| formula | space group | case | theory | remark | result |
|---|---|---|---|---|---|
| germanium carbide (GeC) | R-3m, no. 166 | +3% biaxial strain parallel to (10-10) | GFN1-xTB (tight binding) | - | strain energy per atom 22.93 meV atom⁻¹; average in-plane stress (σxx + σyy)/2 (tensile > 0) 8.895 GPa |
| rutile SnO2 | P42/mnm | +1.5% shear strain between [001] and [110] | GGA-PBEsol | - | strain energy per atom 0.771 meV atom⁻¹; τ_shear 1.345 GPa |
| lead metatantalate (PbTa2O6) | P4/mmm, no. 123 | ε_[001] = +2.25%, uniaxial | SevenNet-l3i5+D3(BJ) (machine-learned potential) | - | strain energy per atom 5.799 meV atom⁻¹; uniaxial stress (+ tensile, − compressive) 5.546 GPa |
| Hg4SSeTe2 | I-42m, no. 121 | ε_[110] = -2.4%, uniaxial | Stillinger-Weber (force field) | - | strain energy per atom 2.172 meV atom⁻¹; uniaxial stress (+ tensile, − compressive) -0.904 GPa |
| In6As5N | P31m | +0.5% biaxial strain in the (10-10) plane | GFN1-xTB (tight binding) | - | strain energy per atom 0.314 meV atom⁻¹; average in-plane stress (σxx + σyy)/2 (tensile > 0) 0.398 GPa |
| In2Al5P3As4 | R3m, no. 160 | ε_[0001] = -1.5%, uniaxial | GFN1-xTB (tight binding) | - | strain energy per atom 1.473 meV atom⁻¹; uniaxial stress (+ tensile, − compressive) -1.369 GPa |
| SrH2PbO2BrCl | Cm, no. 8 | ε_[100] = +2%, uniaxial | PET-OMat-S (machine-learned potential) | - | strain energy per atom 0.522 meV atom⁻¹; uniaxial stress (+ tensile, − compressive) 0.366 GPa |
| Cs2YbCl4 | I4/mmm, no. 139 | +1.5% biaxial strain parallel to (001) | r²SCAN | - | strain energy per atom 2.345 meV atom⁻¹; average in-plane stress (σxx + σyy)/2 (tensile > 0) 0.674 GPa |
| Rb2NaP | P63/mmc, no. 194 | +0.75% biaxial strain parallel to (0001) | LDA | - | strain energy per atom 0.447 meV atom⁻¹; average in-plane stress (σxx + σyy)/2 (tensile > 0) 0.306 GPa |
| CdZnSe2 | R3m, no. 160 | -1% biaxial strain parallel to (0001) | r²SCAN | - | strain energy per atom 1.804 meV atom⁻¹; average in-plane stress (σxx + σyy)/2 (tensile > 0) -1.033 GPa |
| Tl2PdCl3Br | Amm2, no. 38 | ε_[001] = -0.8%, uniaxial | GGA-PBEsol | - | strain energy per atom 0.106 meV atom⁻¹; uniaxial stress (+ tensile, − compressive) -0.140 GPa |
| scheelite zirconium germanate | - | +3% biaxial strain parallel to (001) | CHGNet 0.3.0 (machine-learned potential) | - | strain energy per atom 21.08 meV atom⁻¹; average in-plane stress (σxx + σyy)/2 (tensile > 0) 9.739 GPa |
| CsKPdGe2 | P-6m2, no. 187 | +2% biaxial strain parallel to (10-10) | B3LYP | - | strain energy per atom 6.976 meV atom⁻¹; average in-plane stress (σxx + σyy)/2 (tensile > 0) 1.168 GPa |
| TaNbW2Mo8 | P-1, no. 2 | +2.4% biaxial strain parallel to (100) | HSE06 | doubtful | strain energy per atom 24.63 meV atom⁻¹ |
| cobalt monosilicide (CoSi) | Pnma, no. 62 | +1.2% biaxial strain parallel to (001) | MACE-MPA-0 (machine-learned potential) | - | strain energy per atom 3.052 meV atom⁻¹; average in-plane stress (σxx + σyy)/2 (tensile > 0) 3.476 GPa |
| HgCd4STe4 | R3m, no. 160 | +1.6% (0001) biaxial strain, out-of-plane dimension fixed | Stillinger-Weber (force field) | - | strain energy per atom 5.389 meV atom⁻¹; average in-plane stress (σxx + σyy)/2 (tensile > 0) 1.641 GPa |
| stannite Cu2CdSiTe4 | - | +3% biaxial strain parallel to (110) | GGA-PBEsol | - | strain energy per atom 14.88 meV atom⁻¹; average in-plane stress (σxx + σyy)/2 (tensile > 0) 2.839 GPa |
| MoAlB4 | P6/mmm, no. 191 | ε_[1-100] = -2.4%, uniaxial | PET-OMat-S (machine-learned potential) | - | strain energy per atom 9.089 meV atom⁻¹; uniaxial stress (+ tensile, − compressive) -14.56 GPa |
| Al2Se3 | Cc | -1% biaxial strain in the (001) plane | PBEsol+D3(BJ) | - | strain energy per atom 1.440 meV atom⁻¹; average in-plane stress (σxx + σyy)/2 (tensile > 0) -0.979 GPa |
| KNaBa2Br6 | R3, no. 146 | -1.5% biaxial strain parallel to (0001) | GGA-PBEsol | - | strain energy per atom 1.123 meV atom⁻¹; average in-plane stress (σxx + σyy)/2 (tensile > 0) -0.309 GPa |
| BaCaNi | P21/m, no. 11 | ε_[100] = -2%, uniaxial | SevenNet-0 (machine-learned potential) | doubtful: it relaxed to a cell whose proportions differ from the given one's by over 8% | strain energy per atom 0.710 meV atom⁻¹; uniaxial stress (+ tensile, − compressive) -0.325 GPa |
| Hg2STe | P-4m2 | +3% biaxial strain in the (001) plane, other dimensions held | r²SCAN+rVV10 | - | strain energy per atom 16.60 meV atom⁻¹; average in-plane stress (σxx + σyy)/2 (tensile > 0) 2.778 GPa |
| InGa3Te2S2 | P3m1, no. 156 | shear strain of +2.25% between the [1-100] and [11-20] directions | rVV10 | - | strain energy per atom 0.873 meV atom⁻¹; τ_shear 0.488 GPa |
| BaScGeF | P4/nmm, no. 129 | -1% biaxial strain parallel to (110) | SevenNet-0 (machine-learned potential) | - | strain energy per atom 1.329 meV atom⁻¹; average in-plane stress (σxx + σyy)/2 (tensile > 0) -0.848 GPa |
| thortveitite (scandium disilicate) | C2/m, no. 12 | +3% biaxial strain parallel to (100) | r²SCAN | doubtful: two programs disagree under PBEsol | strain energy per atom 17.09 meV atom⁻¹ |
| SnGe3S4 | Pm, no. 6 | -1.2% biaxial strain parallel to (001) | r²SCAN+rVV10 | - | strain energy per atom 1.983 meV atom⁻¹; average in-plane stress (σxx + σyy)/2 (tensile > 0) -1.232 GPa |
| NaMg2AlS4 | I-42m, no. 121 | +1.2% biaxial strain parallel to (100) | PET-OMat-S (machine-learned potential) | - | strain energy per atom 1.171 meV atom⁻¹; average in-plane stress (σxx + σyy)/2 (tensile > 0) 0.665 GPa |
| red zinc diphosphide | - | +1% biaxial strain parallel to (001) | GGA-PBEsol | - | strain energy per atom 1.663 meV atom⁻¹; average in-plane stress (σxx + σyy)/2 (tensile > 0) 1.367 GPa |
| InAlSb2 | R3m | +1.6% uniaxial strain along [11-20] | PET-OMAD-S (machine-learned potential) | - | strain energy per atom 1.550 meV atom⁻¹; uniaxial stress (+ tensile, − compressive) 0.986 GPa |
| Sr2CaSnTe2Se2 | P2/m, no. 10 | shear strain of +3.6% between the [001] and [010] directions | r²SCAN | - | strain energy per atom 3.379 meV atom⁻¹; τ_shear 0.931 GPa |
| rhombohedral LAO | R-3c, no. 167 | ε_[1-100] = +1.2%, uniaxial | GGA-PBEsol | - | strain energy per atom 1.238 meV atom⁻¹; uniaxial stress (+ tensile, − compressive) 3.341 GPa |
| InAl3Sb4 | Pmm2, no. 25 | ε_[100] = +1.6%, uniaxial | LDA | - | strain energy per atom 1.716 meV atom⁻¹; uniaxial stress (+ tensile, − compressive) 1.153 GPa |